DFT results

With r2SCAN meta-GGA, we obtain for 119Sn Mössbauer spectroscopy of Sn₃Ga₄AgBa₂ [P4̄m2, No. 115] a mean IS (vs. CaSnO₃ or SnO₂) of 2.04 mm/s.

Calculations on 119Sn Mössbauer spectroscopy of Sn₄Pt₄La₃ [Immm, No. 71] with r2SCAN meta-GGA yield a mean IS (vs. CaSnO₃ or SnO₂) of 1.65 mm/s.

Calculations on 119Sn Mössbauer spectroscopy of SnMgCa [P6̄2m, No. 189] with r2SCAN meta-GGA yield a mean IS (vs. CaSnO₃ or SnO₂) of 1.79 mm/s.

With r2SCAN meta-GGA, we obtain for 119Sn Mössbauer spectroscopy of Sn₃Ag₂Sr₂ [Cmcm, No. 63] a mean IS (vs. CaSnO₃ or SnO₂) of 1.98 mm/s.

With r2SCAN meta-GGA, we obtain for the 119Sn Mössbauer spectrum of Y2MgNi4Sn3 [P-4m2] a mean IS (vs. CaSnO₃ or SnO₂) of 1.60 mm/s.

Calculations on 119Sn Mössbauer spectroscopy of Sn₄Ag₄Y₃ [Immm, No. 71] with r2SCAN meta-GGA yield a mean IS (vs. CaSnO₃ or SnO₂) of 1.71 mm/s.

Calculations on 119Sn Mössbauer spectroscopy of Sn₃Au₅La₂ [C2/c, No. 15] with r2SCAN meta-GGA yield a mean IS (vs. CaSnO₃ or SnO₂) of 1.78 mm/s.

Calculations on 119Sn Mössbauer spectroscopy of Sn₂AgZr [P4/nmm, No. 129] with r2SCAN meta-GGA yield a mean IS (vs. CaSnO₃ or SnO₂) of 1.93 mm/s.

With r2SCAN meta-GGA, we obtain for 119Sn Mössbauer spectroscopy of BiSn₄Pd₃Sr₂ [P4̄m2, No. 115] a mean IS (vs. CaSnO₃ or SnO₂) of 2.02 mm/s.

With r2SCAN meta-GGA, we obtain for the 119Sn Mössbauer spectrum of Sr2YPt4Sn3 [P-4m2] a mean IS (vs. CaSnO₃ or SnO₂) of 1.63 mm/s.

With r2SCAN meta-GGA, we obtain for 119Sn Mössbauer spectroscopy of Sn₃Ni₂La₂ [Cmcm, No. 63] a mean IS (vs. CaSnO₃ or SnO₂) of 1.89 mm/s.

With r2SCAN meta-GGA, we obtain for 119Sn Mössbauer spectroscopy of Sn₃AlBa [I4mm, No. 107] a mean IS (vs. CaSnO₃ or SnO₂) of 2.26 mm/s.

With r2SCAN meta-GGA, we obtain for 119Sn Mössbauer spectroscopy of Sn₃Cu₂La₂ [Cmcm, No. 63] a mean IS (vs. CaSnO₃ or SnO₂) of 1.85 mm/s.

Calculations on 119Sn Mössbauer spectroscopy of Sn₂PtRhLa [P4/nmm, No. 129] with r2SCAN meta-GGA yield a mean IS (vs. CaSnO₃ or SnO₂) of 1.61 mm/s.

Calculations on 119Sn Mössbauer spectroscopy of Sn₈NiY₄ [Pmm2, No. 25] with r2SCAN meta-GGA yield a mean IS (vs. CaSnO₃ or SnO₂) of 2.07 mm/s.

Calculations on 119Sn Mössbauer spectroscopy of Sn₄In₂Sr₃ [C2/m, No. 12] with r2SCAN meta-GGA yield a mean IS (vs. CaSnO₃ or SnO₂) of 2.17 mm/s.

Calculations on 119Sn Mössbauer spectroscopy of Sn₂Pd₅Mn₃ [R3̄m, No. 166] with r2SCAN meta-GGA yield a mean IS (vs. CaSnO₃ or SnO₂) of 1.38 mm/s.